EuGa₂Sb₂O₇ [#155] | DFT (r2SCAN) | nearest neighbours (Ga–O): 1.80 Å | nearest neighbours (Sb–O): 1.97 Å | nearest neighbours (Eu–O): 2.55 Å
Na₃Ag₂Br₅ [#139] | r2SCAN+rVV10 | nearest neighbours (Ag–Br): 2.88 Å | nearest neighbours (Na–Br): 2.90 Å
RbMnUTe₅ [#51] | r2SCAN+rVV10 | nearest neighbours (Mn–Te): 2.75 Å | nearest neighbours (Te–Te): 3.05 Å | nearest neighbours (U–Te): 3.06 Å | nearest neighbours (Rb–Te): 3.86 Å
Nb₂Ni₂Sn [#136] | DFT (r2SCAN) | nearest neighbours (Ni–Ni): 2.44 Å | nearest neighbours (Nb–Ni): 2.58 Å | nearest neighbours (Ni–Sn): 2.72 Å
La₄Al₁₃ [#12] | DFT (r2SCAN) | nearest neighbours (Al–Al): 2.51 Å | nearest neighbours (La–Al): 3.23 Å
Cs₄Au₂O [#12] | DFT (r2SCAN) | nearest neighbours (Cs–O): 2.85 Å | nearest neighbours (Cs–Au): 3.65 Å
SrCaAu₃ [#63] | DFT (r2SCAN) | nearest neighbours (Au–Au): 2.74 Å | nearest neighbours (Ca–Au): 3.06 Å | nearest neighbours (Sr–Au): 3.29 Å
CaPtGe [#14] | DFT (r2SCAN) | nearest neighbours (Pt–Ge): 2.42 Å | nearest neighbours (Ca–Pt): 2.98 Å
CsRbSr₂As₂ [#99] | r2SCAN+rVV10 | nearest neighbours (Sr–As): 3.11 Å | nearest neighbours (Rb–As): 3.47 Å | nearest neighbours (Cs–As): 3.52 Å
Y2Cu16Zn [R3m] | DFT (r2SCAN) | nearest neighbours (Cu–Cu): 2.43 Å | nearest neighbours (Cu–Zn): 2.44 Å | nearest neighbours (Y–Cu): 3.00 Å
VFeNiSi [F-43m] | DFT (r2SCAN) | nearest neighbours (Fe–Si): 2.45 Å | nearest neighbours (V–Ni): 2.45 Å
Ni₃VSe₄ [#215] | DFT (r2SCAN) | nearest neighbours (V–Se): 2.34 Å | nearest neighbours (Ni–Se): 2.35 Å
Ag₅Fe₂F₁₂ [#12] | r2SCAN+U | nearest neighbours (Fe–F): 1.88 Å | nearest neighbours (Ag–F): 2.14 Å
Cs2YbMgAs2 [P-4m2] | r2SCAN+rVV10 | nearest neighbours (Mg–As): 2.83 Å | nearest neighbours (Yb–As): 2.83 Å | nearest neighbours (Cs–As): 3.78 Å
BaZn₂AlGe [#44] | DFT (r2SCAN) | nearest neighbours (Zn–Zn): 2.58 Å | nearest neighbours (Zn–Al): 2.64 Å | nearest neighbours (Al–Ge): 2.66 Å | nearest neighbours (Ba–Ge): 3.37 Å
Tb2Ni12P7 [P-6] | DFT (r2SCAN) | nearest neighbours (Ni–P): 2.13 Å | nearest neighbours (Tb–P): 2.86 Å